crystal & symmetry & system & method & remark & result \\
\hline
monoclinic Al₃YN₄ & Cm & substitutional Sb on the Al site (Sb_{Al}), ordered alloy, substitution at a 2a site surrounded by 4 nitrogen atoms on average 1.96 Å away, grown to best favour this substitution, with antimony and aluminum chemical potentials of 0 and -2.23 eV referenced to the pure elements & r2SCAN with HSE06 band edges & the host itself is unstable; the chemical potentials are unsure; an unsure finite-size correction; not checked against measurements & defect formation energy at the valence band maximum (q = -4) 16.32 eV \\
Mo2/(NH₂ + H)/Si(100)-(2×1) (one pair on each dimer, all NH₂ on the same side of the row) & - & putative ground state, reactive adsorption included & rev-vdW-DF2 & the same calculation in r2SCAN+rVV10 missed its lab check; may include a change of the surface itself; an atom lies within the surface; it reacts with the surface, and a lower structure may well be missing & formation energy per metal atom (reference: bulk metal) 2.24 eV; mean adsorption energy per atom relative to free atoms (positive = exothermic) 4.52 eV \\
B-Ta₂O₅ & - & substitutional Ru on the Ta site (Ru_{Ta}) & r2SCAN with HSE06 band edges & such peaks were too low in GaN & luminescence band maximum for radiative capture of a hole by the defect with charge -1 1.96 eV \\
an isolated pair of neutral Mg and Al atoms & - & lowest electronic state found, head-on collision, by centre-of-mass energy & scalar-relativistic r2SCAN & not checked against measurements & classical turning point at 1000 eV 0.3557 angstrom; classical turning point at 3000 eV 0.2186 angstrom \\
H⁻ production by DEA to gas-phase AsH(SiH₃) with As(SiH₃) as the neutral fragment & - & - & CCSD(T)//ωB97X-D3(BJ) & not checked against measurements & 0 K thermochemical threshold energy 2.17 eV \\
a-SiO₂ with a surface OH coverage of 4.1 per nm² & - & MoO2Cl2 adsorbed on a full inhibitor layer of aniline (bound by aniline + OH* → C6H6N* + H2O; 3.4 per nm²), less one molecule per cell,, cell footprint 1.45 nm² & transition-state theory on r2SCAN+rVV10 & not checked against measurements; one patch of a glass that a learned potential made; the slab has a lower form; with estimated vibrations & activation energy of non-dissociative desorption at 400 °C (Arrhenius) 0.61 eV; log10(ν_des / s⁻¹) for desorption of the intact molecule at 400 °C 17.3; log10 of the first-order rate constant for molecular desorption in s⁻¹ at 250 °C 11.4; log10 of the first-order rate constant for molecular desorption in s⁻¹ at 400 °C 12.7 \\
dissociation of Rh(hfac)(CO)₂* into Rh(CO)₂* and hfac* on Rh(211) & - & hfac: hexafluoroacetylacetonate & harmonic transition-state theory on optB88-vdW//rev-vdW-DF2 & the same calculation in rev-vdW-DF2 missed its lab check on barriers; DFT didn't follow the whole path & base-10 logarithm of the forward reaction rate constant in s⁻¹ at 200 °C 6.9; base-10 logarithm of the forward reaction rate constant in s⁻¹ at 300 °C 8.0; base-10 logarithm of the forward reaction rate constant in s⁻¹ at 400 °C 8.7; common logarithm of the rate constant of the back reaction in s⁻¹ per site, at 300 °C and unit coverages 6.0; log10 of the reactive sticking coefficient at 300 °C 0.0 \\
hexagonal NbInS₂ & P-6m2 & structure optimized with r2SCAN & r2SCAN + SOC & - & average Fermi velocity 5.22 ×10⁵ m/s \\
a free-standing (001) film of 6 cation layers cut from monoclinic (P21/c) HfO2 & - & 2×1 cell, bare, doped with 1 Al for Hf and 1 interstitial H per 53 Å² cell, dopants in the middle layers & PBEsol on r2SCAN+rVV10 geometries & not checked against measurements & E_sol (from α-Al2O3 and H₂O, releasing m-HfO₂) 0.820 eV per Al; absolute value of the change in the vacuum potential jump on dopant incorporation 0.05 eV \\
PtSi deposition on the Si-terminated (011) face of PtSi (indexed with b < a < c) by thermal ALD with successive exposures to Pt(CH₃)₂(CO)₂, SiH₄ and H₂ & - & doses: 10 Pa for 2 s then 100 Pa for 10 s then 100 Pa for 10 s, with 5 s purges & a mean-field microkinetic model on optB88-vdW//rev-vdW-DF2 (worse than guessing on published processes) & this model missed its lab check; growth from the precursor alone may be false; the model has no sink for the precursor's carbon, so any that stays limits growth; saturation is unsure, as dense layers rebuild the surface; no growth of PtSi, with solid C favoured; that may be false, as this functional puts deposition too far uphill; not yet steady & net Pt deposition per ALD cycle at 200 °C 0.014 atoms/nm²; net Si deposition per ALD cycle at 200 °C 0.014 atoms/nm² \\
C & Fd-3m & - & HSE & - & isotropic on-site force constant of C 48.9 eV/Å² \\
aqueous half-reaction [Ir(OH)5(H2O)]⁻ + e⁻ ⇌ [Ir(OH)5(H2O)]²⁻ & - & - & PBE0-D3(BJ)/SMD//B3LYP-D4 with no outer waters and a literature proton hydration energy & the same calculation in ωB97M-V/SMD missed its lab check; the method's mean absolute error on like measurements is 0.38 V & standard reduction potential on the SHE scale -0.80 V \\
CHNH₂* → CNH₂* + H* on Al/Ir-terminated IrAl(110) & - & - & rev-vdW-DF2 & this method missed its lab check & barrier height from the adsorbed reactant to the transition state 0.92 eV \\
gaseous Mo(CH2CHCH2)(SiH3)2Cp(CO) & - & - & ωB97X-D3(BJ) & - & dipole moment 4.83 D \\
gas-phase dissociation Sn(hmds)⁻ → Sn⁻ + hmds & - & hmds: bis(trimethylsilyl)amido & ωB97M-V//ωB97X-D3(BJ) & not checked against measurements & dissociation energy at 0 K 3.19 eV \\
cubic GaP & - & interstitial P (Pᵢ), charge 0, spin 1/2, about Cs symmetry, nucleus: Ga with 4 P at 2.36 to 2.37 Å, 5.42 Å from the atom with the most spin, mean of 2 alike & PBEsol on HSE06 geometries & the isotropic part lacks core polarization & isotropic hf interaction constant a of ⁶⁹Ga 25.7 MHz; dipolar hyperfine coupling T(⁶⁹Ga) (A∥ = A_iso + 2T) 3.06 MHz \\
Ti(NH₂)F₃* → Ti(NH₂)F₂* + F* on N/Ti-terminated TiN(100) & - & - & rev-vdW-DF2 & this method puts whole depositions too far uphill & reaction energy relative to isolated adsorbed species, without coadsorbate interactions 1.29 eV \\
gaseous SnBrI2⁺ & - & singlet, cation of: bromodiiodotin & ωB97X-D3(BJ) & - & ω_harm (mode 1 of 6, numbered by increasing wavenumber) 54 cm^-1; ω_harm (mode 2 of 6, numbered by increasing wavenumber) 65 cm^-1; ω_harm (mode 3 of 6, numbered by increasing wavenumber) 77 cm^-1; ω_harm (mode 4 of 6, numbered by increasing wavenumber) 199 cm^-1; ω_harm (mode 5 of 6, numbered by increasing wavenumber) 294 cm^-1; ω_harm (mode 6 of 6, numbered by increasing wavenumber) 326 cm^-1 \\
antipolar Pbca phase of ZrO₂ with Sr substituted on 3.12% of the cation sites and 1.56% of the O sites vacant for charge compensation & - & σ = 0, single SQS configuration, Zr₃₁SrO₆₃ & r²SCAN & not checked against measurements & minimum pseudocubic lattice parameter 5.052 angstrom; median of the three pseudocubic lattice parameters 5.126 angstrom; long-axis lattice parameter of the pseudocubic cell 5.283 angstrom \\
Ta(NtBu)(NEt2)3 adsorbed on 4H-SiC(0001), with one OH on each top Si atom & - & undissociated, 0.56 molecules/nm² & r2SCAN+rVV10 & an idealized termination & deformation energy of the substrate 0.02 eV; ΔE_def of the adsorbate 0.05 eV; interaction energy between the deformed adsorbate and the deformed surface -1.04 eV; non-local dispersion part of the adsorption energy -0.81 eV \\
gas-phase reaction WCl5(NH2) → WCl5 + NH2 & - & - & CCSD(T)//PBE0-D3(BJ) & not checked against measurements; spin-orbit coupling is treated only roughly & BDE at 298 K 226.4 kJ mol⁻¹ \\
gas-phase dissociative ionization e⁻ + Se(NMe2)2 → Se(NMe2)⁺ + NMe2 + 2 e⁻ & - & - & B2GP-PLYP-D3(BJ)//ωB97X-D3(BJ) & not checked against measurements & 0 K thermochemical threshold energy 9.42 eV \\
Sn-doped polar orthorhombic Hf₀.₅Zr₀.₅O₂ (Pca2₁) with Sn on 6.25% of cation sites & - & zero stress, single Hf₁₅Zr₁₅Sn₂O₆₄ SQS, single domain, axis 1 ∥ long axis, axis 3 ∥ P (fluorite reference) & GGA-PBEsol & not checked against measurements & elastic modulus C44 86 GPa; elastic modulus C55 82 GPa; elastic modulus C66 124 GPa \\
hexagonal ZnS & P6₃mc & 1/3[-1-123](11-22) slip, interlayer distance across the slip plane: 1.22 Å & HSE06 on r2SCAN geometries & not checked against measurements & unstable stacking-fault energy, also relaxed sideways 1137 mJ/m² \\
amorphous In-Ga-Zn oxide (In:Ga:Zn = 5:1:3) & - & Zn atom (neighbours O at 1.93, 1.97, 2.01 and 2.02 Å; nearest metal In at 3.05 Å; 2.17 Å from the defect) at interstitial H (charge +1; as a hydroxyl; nearest metals Zn at 2.2 Å, Ga at 2.5 Å, In at 2.7 Å, In at 2.7 Å and In at 2.7 Å) & HSE06 ΔSCF on r2SCAN geometries & not checked against measurements; a learned potential made the glass; the structure isn't a minimum in HSE06; without the cell's charged background, about 0.2 eV higher per unit of positive charge & ΔBE(Zn 2p) relative to the Zn mean in the defect-free film 0.27 eV \\
clean (110) facet of Mo & - & reaction MoCp2H2 → C10H11Mo* + H* (by C-H scission; MoCp2H2 = bis(cyclopentadienyl)dihydridomolybdenum) at a full inhibitor layer of bis(dimethylamino)dimethylsilane (bound by SiMe2(NMe2)2 → SiC6H17N2* + ½ H2; 2.0 per nm²), cell footprint 1.54 nm² & optB88-vdW//r2SCAN+rVV10 & not checked against measurements; the inhibitors move aside, over an unknown barrier; the top may be a constrained point on the way into the layer & transition-state energy relative to the separated reactants 0.87 eV; TS energy on the inhibited surface relative to that on the uninhibited surface, each at its best site 3.42 eV \\
a bilayer of α-In2Se3 (fourfold side down) on α-In2Se3 (fourfold side up) sliding from AcBbA BcCaB to AcBbA CaAbC stacking & - & at -1% biaxial strain, sites lettered from the bottom, anions in capitals & HSE06-D3(BJ) on r2SCAN+rVV10 geometries & not checked against measurements; a layer's own planes slip at some shifts, so it may keep its form only by symmetry & change in the electrostatic potential discontinuity, top-side minus bottom-side vacuum 4.7 mV; switchable 2D polarization (half the absolute change in out-of-plane dipole moment per unit area) 0.021 pC/m \\
gas-phase dissociative ionization e⁻ + InCl2(NMe3) → InCl2⁺ + NMe3 + 2 e⁻ & - & - & B2GP-PLYP-D3(BJ)//ωB97X-D3(BJ) & not checked against measurements & 0 K thermochemical threshold energy 9.34 eV \\
gas-phase reaction Si(NSi2H6)(OMe)3 → Si(OMe)3 + NSi2H6 & - & NSi2H6: disilylamido & a collision-limit estimate on r2SCAN-D4//PBE0-D3(BJ) & not checked against measurements & upper limit of log10 k∞ (k∞ in s⁻¹) at 200 °C -32.2; upper limit of log10 k∞ (k∞ in s⁻¹) at 300 °C -23.1; upper limit of log10 k∞ (k∞ in s⁻¹) at 400 °C -16.6 \\
SiMe2(NMe2)2 adsorbed on bare rutile SnO2(110) & - & coverage 0.78 per nm², reacted: split into SiC4H12N (on O) and C2H6N (on Sn), 1 Si-N bond opened & rev-vdW-DF2//r2SCAN+rVV10 & not checked against measurements; depends on the slab's thickness; other products may be lower & reactive adsorption energy relative to the gas-phase molecule (negative = exothermic) -2.37 eV \\
Mg and Ti co-doped wurtzite AlN (12.5% and 12.5% of cation sites, respectively) & - & σ = 0, single SQS configuration, Al₃₆Mg₆Ti₆N₄₈ & LDA & the same calculation in HSE06 missed its lab check & theoretical Eg (counting any defect levels) 1.45 eV \\
Y/Nb co-substituted HfO₂ (monoclinic, P21/c) with cation fractions of 3.12% and 3.12%, respectively & - & σ = 0, single SQS configuration, Hf₃₀YNbO₆₄ & r2SCAN+rVV10 & - & average Z*_Born(Y) 3.95 e; average Z*_Born(Hf) 5.15 e; average Z*_Born(Nb) 6.12 e; average Z*_Born(O) -2.57 e \\